Calculated properties

ZrSn4S2Se8 (P3m1) / r2SCAN+D3(BJ) / lattice parameter along the a axis 3.789 angstrom / c lattice constant 30.81 angstrom
BeAg2SnSe4 (I-42m), B substituting for Be, 1 in 4 / WC / calculated energy gap between occupied and unoccupied states 0.000 eV